Simulation summary

a lone Cr atom on free-standing graphene with a divacancy edge-decorated by one H per rim atom (4 rim atoms) was studied in r2SCAN+rVV10 (remark: this method missed its lab check), where its saddle-point energy for passing through, measured from the free-atom limit equals -0.19 eV, its energy at the through-sheet saddle point with respect to bulk chromium equals 3.56 eV and its energy at the top of the pass-through path measured from the adatom state on the pristine monolayer equals 0.23 eV.